transition-state theory on r2SCAN+rVV10 predicts that the reaction SiH4(g) → SiH3* + H* (dissociative adsorption; SiH3 goes to the Ga adatom and H to the Ga rest atom) at an adatom and the nearest rest atom (bare Ga and bare Ga) on clean GaN(0001)-(2×2) surface with Ga adatoms (surface supercell of 1.05 nm²) (remark: this method missed its lab check on barriers; other bonds change too) has a log10 of the rate of crossing the barrier in s⁻¹ (from the gas at 1 Torr, per free site, 700 °C) of 4.0, a log10 of the rate of crossing the barrier in s⁻¹ (from the gas at 1 Torr, per free site, 900 °C) of 3.9, a log10 of the rate of crossing the barrier in s⁻¹ (from the gas at 1 Torr, per free site, 1100 °C) of 3.8, a log10 of the rate constant of crossing the barrier in s⁻¹ (from the adsorbed state, 700 °C) of 10.4, a log10 of the rate constant of crossing the barrier in s⁻¹ (from the adsorbed state, 900 °C) of 10.7 and a log10 of the rate constant of crossing the barrier in s⁻¹ (from the adsorbed state, 1100 °C) of 10.9.
transition-state theory on rev-vdW-DF2//r2SCAN+rVV10 gives the etch step (*O)2(*SiH)SiF + HF(g) → (*O)2SiF2 + *SiH2 (HF breaking the Si-Si dimer bond; O inserted in two of its back bonds) on silicon (100)-(2×1) with a single hydrogen on each dimer atom (cell area 1.18 nm²) (remark: r2SCAN+rVV10 missed its lab check on barriers) a log10 of the rate of crossing the barrier in s⁻¹ (from the gas at 1 Torr, per free site, 25 °C) of -17.1, a log10 of the rate of crossing the barrier in s⁻¹ (from the gas at 1 Torr, per free site, 250 °C) of -8.5, a log10 of the rate of crossing the barrier in s⁻¹ (from the gas at 1 Torr, per free site, 600 °C) of -3.8, a log10 of the rate constant of crossing the barrier in s⁻¹ (from the adsorbed state, 25 °C) of -11.3 and a log10 of the rate constant of crossing the barrier in s⁻¹ (from the adsorbed state, 250 °C) of -1.4.
transition-state theory on rev-vdW-DF2//r2SCAN+rVV10 predicts that the reaction Si2H6(g) + H* → SiH3* + SiH4(g) (exchange with a surface group; the two bonds swap partners) at a surface Ge atom on H-passivated Ge(001)-(2×1) (surface supercell of 2.56 nm²) (remark: not checked against measurements) has a log10 of the rate of crossing the barrier in s⁻¹ (from the gas at 1 Torr, per free site, 300 °C) of -12.3, a log10 of the rate of crossing the barrier in s⁻¹ (from the gas at 1 Torr, per free site, 400 °C) of -10.0, a log10 of the rate of crossing the barrier in s⁻¹ (from the gas at 1 Torr, per free site, 500 °C) of -8.3, a log10 of the rate constant of crossing the barrier in s⁻¹ (from the adsorbed state, 300 °C) of -4.2, a log10 of the rate constant of crossing the barrier in s⁻¹ (from the adsorbed state, 400 °C) of -1.6 and a log10 of the rate constant of crossing the barrier in s⁻¹ (from the adsorbed state, 500 °C) of 0.3.
transition-state theory on r2SCAN+rVV10 gives the reaction SiH3CH3(g) → SiH2CH3* + H* (dissociative adsorption) at the two atoms of one dimer (bare Si and bare Si) on bare Si<sub>0.25</sub>Ge<sub>0.75</sub>(001)-2×1 surface, epitaxially strained to silicon (−3.0%) (surface supercell of 2.36 nm²) (remark: this method missed its lab check on barriers; one random arrangement of the alloy) a log10 of the rate of crossing the barrier in s⁻¹ (from the gas at 1 Torr, per free site, 300 °C) of 3.1, a log10 of the rate of crossing the barrier in s⁻¹ (from the gas at 1 Torr, per free site, 400 °C) of 2.9, a log10 of the rate of crossing the barrier in s⁻¹ (from the gas at 1 Torr, per free site, 500 °C) of 2.8, a log10 of the rate constant of crossing the barrier in s⁻¹ (from the adsorbed state, 300 °C) of 9.6, a log10 of the rate constant of crossing the barrier in s⁻¹ (from the adsorbed state, 400 °C) of 9.9 and a log10 of the rate constant of crossing the barrier in s⁻¹ (from the adsorbed state, 500 °C) of 10.2.
transition-state theory on rev-vdW-DF2//r2SCAN+rVV10 predicts that the reaction O-Ru(C5H5)* + H2 → O-RuH* + CpH (co-reactant's ligand exchange; following O-H* + RuCp2 → O-Ru(C5H5)* + CpH; the grafted Ru is bonded to one O and one OH of the surface) on α-cristobalite SiO<sub>2</sub>(101) terminated by 4.9 non-geminal single silanol groups per nm² (surface supercell of 1.63 nm²) (remark: r2SCAN+rVV10 missed its lab check on barriers; a spin crossing wasn't calculated; the products lie above the transition state) has a log10 of the rate of crossing the barrier in s⁻¹ (from the gas at 1 Torr, per free site, 100 °C) of -12.9, a log10 of the rate of crossing the barrier in s⁻¹ (from the gas at 1 Torr, per free site, 200 °C) of -9.5, a log10 of the rate of crossing the barrier in s⁻¹ (from the gas at 1 Torr, per free site, 300 °C) of -7.2, a log10 of the rate of crossing the barrier in s⁻¹ (from the gas at 1 Torr, per free site, 400 °C) of -5.7, a log10 of the rate constant of crossing the barrier in s⁻¹ (from the adsorbed state, 100 °C) of -7.2 and a log10 of the rate constant of crossing the barrier in s⁻¹ (from the adsorbed state, 200 °C) of -3.0.
transition-state theory on rev-vdW-DF2//r2SCAN+rVV10 gives the etch step *AlF + HCl(g) → *AlF-Cl + H (on 1 N) (HCl splitting its H-Cl bond) on AlN(10-10), with one F on each top Al and one H on each top N (0.93 nm² cell) (remark: not checked against measurements; a higher saddle may lie on the way) a log10 of the rate of crossing the barrier in s⁻¹ (from the gas at 1 Torr, per free site, 25 °C) of -27.3, a log10 of the rate of crossing the barrier in s⁻¹ (from the gas at 1 Torr, per free site, 250 °C) of -14.8, a log10 of the rate of crossing the barrier in s⁻¹ (from the gas at 1 Torr, per free site, 600 °C) of -8.0, a log10 of the rate constant of crossing the barrier in s⁻¹ (from the adsorbed state, 25 °C) of -24.0, a log10 of the rate constant of crossing the barrier in s⁻¹ (from the adsorbed state, 250 °C) of -8.9 and a log10 of the rate constant of crossing the barrier in s⁻¹ (from the adsorbed state, 600 °C) of -1.0.
transition-state theory on r2SCAN+rVV10 gives the reaction SiH3(g) + H* → SiH4(g) (abstraction by a radical) at a surface C atom at a step's edge on H-terminated 4H-SiC(0001) with bilayer steps (surface supercell of 2.62 nm²) (remark: this method missed its lab check on barriers; a barrierless path may exist) a log10 of the rate of crossing the barrier in s⁻¹ (from the gas at 1 Torr, per free site, 1100 °C) of 2.5, a log10 of the rate of crossing the barrier in s⁻¹ (from the gas at 1 Torr, per free site, 1350 °C) of 2.8 and a log10 of the rate of crossing the barrier in s⁻¹ (from the gas at 1 Torr, per free site, 1600 °C) of 3.1.
transition-state theory on RPBE//r2SCAN+rVV10 gives the etch step (*N)2(*NH)SiH + H2O(g) → (*N)2(*NH)Si(OH) + H2(g) (H2O replacing H) on β-Si3N4(0001) with 6.0 NH2 and 6.0 NH per nm² (1.50 nm² cell) (remark: r2SCAN+rVV10 missed its lab check on barriers) a log10 of the rate of crossing the barrier in s⁻¹ (from the gas at 1 Torr, per free site, 25 °C) of -31.1, a log10 of the rate of crossing the barrier in s⁻¹ (from the gas at 1 Torr, per free site, 250 °C) of -16.8 and a log10 of the rate of crossing the barrier in s⁻¹ (from the gas at 1 Torr, per free site, 600 °C) of -9.0.
transition-state theory on r2SCAN+rVV10 gives the reaction SiH3CH3(g) → SiH2CH3* + H* (dissociative adsorption) at the two atoms of one dimer (bare Si and bare Si) on adsorbate-free Si(001)-2×1 with one Ga atom on the nearest crystallographically similar top site not bonded to the site (surface supercell of 2.36 nm²) (remark: this method missed its lab check on barriers) a log10 of the rate of crossing the barrier in s⁻¹ (from the gas at 1 Torr, per free site, 400 °C) of 3.1, a log10 of the rate of crossing the barrier in s⁻¹ (from the gas at 1 Torr, per free site, 600 °C) of 2.8, a log10 of the rate of crossing the barrier in s⁻¹ (from the gas at 1 Torr, per free site, 800 °C) of 2.7, a log10 of the rate of crossing the barrier in s⁻¹ (from the gas at 1 Torr, per free site, 1000 °C) of 2.6, a log10 of the rate constant of crossing the barrier in s⁻¹ (from the adsorbed state, 400 °C) of 10.2 and a log10 of the rate constant of crossing the barrier in s⁻¹ (from the adsorbed state, 600 °C) of 10.6.
transition-state theory on r2SCAN+rVV10 predicts that the reaction O-H* + MoO2Cl2 → O-MoO2Cl* + HCl (first ligand exchange) on TiN(111), with a full layer of O in the places of the next N, and H on one O in three (surface supercell of 0.93 nm²) (remark: this method missed its lab check on barriers; the path was followed in a higher electronic state) has a log10 of the rate of crossing the barrier in s⁻¹ (from the gas at 1 Torr, per free site, 300 °C) of 3.8, a log10 of the rate of crossing the barrier in s⁻¹ (from the gas at 1 Torr, per free site, 400 °C) of 3.3, a log10 of the rate constant of crossing the barrier in s⁻¹ (from the adsorbed state, 100 °C) of 1.6, a log10 of the rate constant of crossing the barrier in s⁻¹ (from the adsorbed state, 200 °C) of 3.9, a log10 of the rate constant of crossing the barrier in s⁻¹ (from the adsorbed state, 300 °C) of 5.4 and a log10 of the rate constant of crossing the barrier in s⁻¹ (from the adsorbed state, 400 °C) of 6.5.
transition-state theory on ωB97M-V//r2SCAN+rVV10 gives the etch step CH3Cl(g) → CH3 (on 1 O) + Cl (on 1 W) (CH3Cl breaking its C-Cl bond) on bare m-WO<sub>3</sub>(001) surface (cell area 1.08 nm²) (remark: not checked against measurements) a log10 of the rate of crossing the barrier in s⁻¹ (from the gas at 1 Torr, per free site, 25 °C) of -21.3, a log10 of the rate of crossing the barrier in s⁻¹ (from the gas at 1 Torr, per free site, 250 °C) of -11.7, a log10 of the rate of crossing the barrier in s⁻¹ (from the gas at 1 Torr, per free site, 600 °C) of -6.4, a log10 of the rate constant of crossing the barrier in s⁻¹ (from the adsorbed state, 25 °C) of -21.0, a log10 of the rate constant of crossing the barrier in s⁻¹ (from the adsorbed state, 250 °C) of -6.8 and a log10 of the rate constant of crossing the barrier in s⁻¹ (from the adsorbed state, 600 °C) of 0.7.
transition-state theory on RPBE//r2SCAN+rVV10 gives the ligand transfer F* + SiHCl(CH3)2 → Cl* + SiHF(CH3)2, which hands Cl to a top Al atom (originally bonded to 2 O and 2 F) on amorphous Al<sub>2</sub>O<sub>3</sub> with 7.2 F/nm² (cell area 1.11 nm²) (remark: r2SCAN+rVV10 missed its lab check on barriers; one patch of a glass that a learned potential made; the barrier may be largely the molecule's release from another site; the surface is metastable, as it has a lower form) a log10 of the rate of crossing the barrier in s⁻¹ (from the gas at 1 Torr, per free site, 150 °C) of -10.2, a log10 of the rate of crossing the barrier in s⁻¹ (from the gas at 1 Torr, per free site, 250 °C) of -8.2 and a log10 of the rate of crossing the barrier in s⁻¹ (from the gas at 1 Torr, per free site, 350 °C) of -6.9.
transition-state theory on r2SCAN+rVV10 predicts that the reaction H2O(g) → OH* + H* (dissociative adsorption; OH goes to the Si atom and H to the Ge atom) at the two atoms of one dimer (bare Si and bare Ge) on 2×1-reconstructed Si(001), otherwise H-terminated (surface supercell of 2.36 nm²) (remark: this method missed its lab check on barriers) has a log10 of the rate of crossing the barrier in s⁻¹ (from the gas at 1 Torr, per free site, 800 °C) of 4.7, a log10 of the rate of crossing the barrier in s⁻¹ (from the gas at 1 Torr, per free site, 1000 °C) of 4.4, a log10 of the rate constant of crossing the barrier in s⁻¹ (from the adsorbed state, 400 °C) of 10.9, a log10 of the rate constant of crossing the barrier in s⁻¹ (from the adsorbed state, 600 °C) of 11.2, a log10 of the rate constant of crossing the barrier in s⁻¹ (from the adsorbed state, 800 °C) of 11.5 and a log10 of the rate constant of crossing the barrier in s⁻¹ (from the adsorbed state, 1000 °C) of 11.6.
transition-state theory on ωB97M-V//r2SCAN+rVV10 gives the ligand transfer F* + GeCl4 → Cl* + GeFCl3, which hands Cl to a top Zr atom (originally bonded to 6 F) on (100) face of β-ZrF<sub>4</sub> (cell area 1.54 nm²) (remark: r2SCAN+rVV10 missed its lab check on barriers; the products lie above the transition state) a log10 of the rate of crossing the barrier in s⁻¹ (from the gas at 1 Torr, per free site, 150 °C) of -2.6, a log10 of the rate of crossing the barrier in s⁻¹ (from the gas at 1 Torr, per free site, 250 °C) of -2.1, a log10 of the rate of crossing the barrier in s⁻¹ (from the gas at 1 Torr, per free site, 350 °C) of -1.7, a log10 of the rate constant of crossing the barrier in s⁻¹ (from the adsorbed state, 150 °C) of 2.7, a log10 of the rate constant of crossing the barrier in s⁻¹ (from the adsorbed state, 250 °C) of 4.4 and a log10 of the rate constant of crossing the barrier in s⁻¹ (from the adsorbed state, 350 °C) of 5.5.
transition-state theory on HSE06-D3(BJ)//r2SCAN+rVV10 predicts that the reaction H2(g) + Cl* → H* + HCl(g) (exchange with a surface group; the two bonds swap partners) at a surface Si atom on Cl-covered pseudomorphic Si<sub>0.75</sub>Ge<sub>0.25</sub>(001)-2×1 with the in-plane lattice of Si, film strain −1.0% (surface supercell of 2.36 nm²) (remark: not checked against measurements; one random arrangement of the alloy) has a log10 of the rate of crossing the barrier in s⁻¹ (from the gas at 1 Torr, per free site, 400 °C) of -10.5, a log10 of the rate of crossing the barrier in s⁻¹ (from the gas at 1 Torr, per free site, 600 °C) of -7.1, a log10 of the rate of crossing the barrier in s⁻¹ (from the gas at 1 Torr, per free site, 800 °C) of -5.0 and a log10 of the rate of crossing the barrier in s⁻¹ (from the gas at 1 Torr, per free site, 1000 °C) of -3.5.